Simulation summary

| Compound | Symmetry | System | Theory | Remark | Result |
|---|---|---|---|---|---|
| SiO2/strained-Si0.5Ge0.5(001) (in-plane lattice constant of Si) | - | O atom (bonded to 2 Si at 1.57 to 1.75 Å with an angle of 136°; 2.3 Å from the defect's centre; 3.1 Å into the amorphous SiO2 from the interface) at interstitial H (charge -1; 4.5 Å into the amorphous SiO2 from the interface) in a stack | PBEsol ΔSCF on HSE06 geometries | atoms' shifts narrowly missed their lab check; one small model of the interface; the alloy is an ordered stand-in | O 1s CLS vs. the same atom with the defect absent -2.53 eV; contribution of initial-state effects to the oxygen 1s XPS shift compared with the same atom without the defect -2.22 eV; contribution of final-state screening to the oxygen 1s XPS shift compared with the same atom without the defect -0.31 eV |
| zinc blende Al0.67Sc0.33N doped with 8.33% Ga on the cation sites | - | fully relaxed, single Al28Sc16Ga4N48 SQS | r2SCAN+rVV10 | - | Bader charge of Al (average) 2.48 e; Bader charge of Sc (average) 1.87 e; Bader charge of Ga (average) 1.60 e; Bader charge of N (average) -2.20 e |
| vacuum-separated HfO2 (101) slab containing 6 cation planes and constructed from the tetragonal structure (space group P42/nmc) | - | indexed on a 3.6 × 3.6 × 5.2 Å cell, bare, doped with 1 Ta for Hf and 1 N for O per 45 Å² cell, dopants in the middle layers | one-shot HSE06 on r2SCAN+rVV10 orbitals and geometries | not checked against measurements; the doped film is only metastable; the k-mesh can miss a band edge | surface ionization potential on the side where the vacuum level lies higher 7.87 eV; IE (lower-E_vac face) 7.85 eV; electron affinity referenced to the higher of the slab's two vacuum levels 2.38 eV; electron affinity (E_vac − EC), lower-E_vac surface 2.35 eV; computed band gap (counting any surface states) 5.5 eV |
| pair of neutral He and W atoms in vacuum | - | lowest of the calculated electronic states | scalar-relativistic r2SCAN | - | energy of the highest occupied orbital at an internuclear distance of 0.35 Å -5.25 eV; energy of the highest occupied orbital at an internuclear distance of 0.4 Å -5.26 eV; energy of the highest occupied orbital at an internuclear distance of 0.45 Å -5.28 eV; energy of the highest occupied orbital at an internuclear distance of 0.5 Å -5.28 eV; energy of the highest occupied orbital at an internuclear distance of 0.6 Å -5.28 eV; energy of the highest occupied orbital at an internuclear distance of 0.7 Å -5.07 eV |
| normal Hf-O bond near the interface of a-HfO2 on a-InGaZn4O7 | - | 1.7 Å into the amorphous HfO2 from interface 2, total charge 0, reaction: among the atoms of Hf-O + HF, a step that breaks In-F, Zn-F, Hf-O, Hf-O and O-H and forms Zn-O, O-H, Hf-F and Hf-F | HISS | one path at one site in one model; a more direct path may be much lower; not checked against measurements | energy of the transition state with respect to the neutral site plus free HF 1.78 eV |
| hcp Zr bicrystal boundary of symmetric tilt type, GB plane (20-25), tilt axis [1-210] | - | - | LAK + Landauer transport | the same calculation in r2SCAN missed its lab check; may depend on the cell's size | RA 1.68 fΩ m²; mean electron reflection probability 47.2 %; Landauer conductance per unit cross-sectional area 0.2808 ×10¹⁵ S/m² |
| amorphous phase of In-Ga-Zn-O with 1:3:2 cation stoichiometry | - | O atom (bonded to 3 Ga; 2.84 Å from the defect) at an O vacancy holding one H (charge +1; as H on metal; the missing O was bonded to 1 In, 1 Ga and 2 Zn; nearest metals Ga at 1.7 Å, Zn at 2.1 Å, Zn at 2.3 Å, In at 2.8 Å and Ga at 3.5 Å) | HSE06 on r2SCAN geometries | such values missed their lab check; a learned potential made the glass | ¹⁷O quadrupole coupling constant (C_Q) 6.39 MHz |
| InGaZnO4 | P2/m | Ga on Zn's site next to N on O's site, Ga and Zn ordered in rows, charge +1, spin 1/2, on the O site with 2 Ga and 2 Zn at a mean 2.03 Å, about Cs symmetry, nucleus: In with 6 O at 2.14 to 2.22 Å, 3.22 Å from the atom with the most spin | HSE06 | the isotropic part lacks core polarization | A_iso(¹¹⁵In) -22.1 MHz; anisotropic ¹¹⁵In hyperfine interaction constant b (A∥ = a + 2b) -0.33 MHz |